DFT results

DFT-PBEsol predicts that Na2Li2BaP2 (R-3m) has an E_f of -0.68 eV/atom.
MACE-MPA-0 (machine-learned potential) gives Cd2ZnSeSTe (C2) a v_t (polycrystal) of 1.779 km/s and a θ_D^el of 194.4 K.
DFT-PBEsol gives SrMgTi2N4 (P4mm) an E_f of -1.31 eV/atom.
DFT-PBEsol gives NaAgSe (Cmme) an E_f of -0.51 eV/atom.
DFT-r2SCAN predicts that SrAgZnGa (Cm) has a N(E) within ~0.4 eV of E_F of 0.436 states/eV per atom and a maximum zone-centre phonon frequency ω_max of the modelled cell of 193.1 1/cm.
r2SCAN+rVV10 predicts that Pd3MgO6 (Cmmm) has a conduction-band effective mass of 1.37 m0.
DFT-r2SCAN gives YCu2As2 (P-3m1) an E_f of -0.73 eV/atom.
DFT-HSE06 gives Rb2KTeH (P4/mmm) a V/N of 34.2 A^3/atom.
QSGW gives YAlN2 (P3m1) a theoretical electronic band gap of 3.41 eV.
Tersoff (force field) predicts that ST12 Ge (applied [110]–[001] shear of +2.25%) has a strain energy E_s of 0.788 meV/atom and a shear stress of 0.513 GPa.
PET-MAD-S 1.6 (machine-learned potential) gives Pd5ZnSe (P4/mmm) an E_f of -0.34 eV/atom.
DFT-PBEsol gives ZnGa2SnN4 (I-4) an incompressibility of 168 GPa.
DFT-r2SCAN predicts that WTa3 (Cmmm) has a minimum optical phonon frequency ω_min at the Γ point (imaginary modes negative) of 72.31 1/cm, a total EPC strength λ of 0.712 and an electronic MFP λ_e (T = 300 K) of 4.867 nm.
DFT-PBEsol predicts that HfTi3Si2C6 (P3m1) has a theoretical smallest valence-to-conduction band gap at the same k-point of 0.823 eV.
DFT-HSE06 predicts that Ba2SrSiO5 (I4/mcm) has a theoretical electronic band gap of 4.88 eV.
rev-vdW-DF2 gives Al3PAs2 (Imm2) (+1.5% biaxial strain in the (001) plane) a theoretical smallest valence-to-conduction band gap at the same k-point of 1.606 eV.
DFT-HSE06 predicts that K2PdClBr3 (Amm2) has a theoretical electronic band gap of 2.70 eV.
DFT-r2SCAN predicts that SbNO (Cc) has a crystallographic density D_x of 4.177 g cm⁻³, a mean nearest-neighbour (NN) spacing of 1.937 Å, a lattice parameter a of 7.786 Å, a lattice parameter b of 7.844 Å, a c of 5.259 Å and a β (conventional cell) of 131.3 °.
HSE06+D3(BJ) gives Sc2Cl2I3Br (P1) (remark: without LO-TO splitting) a highest-frequency Γ mode without LO–TO splitting of 320 1/cm.
DFT-PBEsol gives Ba5In (P4/mmm) a N(E) within ~0.2 eV of E_F of 1.498 states/eV per atom, a G_H of 6.91 GPa, a polycrystalline Young's modulus (Hill) of 16.96 GPa, an elastic stiffness coefficient c11 of 24.24 GPa, an elastic stiffness coefficient c12 of 2.91 GPa and an elastic stiffness coefficient c13 of 7.46 GPa.
DFT (LDA) gives HfZrTiN2 (R3m) a N(E) within ~0.2 eV of E_F of 0.494 states/eV per atom.
optB86b-vdW predicts that NiAg2Cu3 (P2/m) has a V/N of 13.3 A^3/atom.
DFT-PBEsol gives Hf2PbSiO8 (Cmm2) a conduction-band effective mass of 0.36 m0.
RPA@r2SCAN predicts that TiIrPdCu (F-43m) has an E_f of -0.51 eV/atom.